Calculated properties

When rhombohedral Bi1 Ga1 Ge3 Te6 in R3m is calculated with r2SCAN+rVV10, the lattice constant a is 4.150 Å, the lattice constant c is 63.30 Å, the density is 6.659 g/cm³ and the mean distance to the nearest neighbour is 2.862 Å.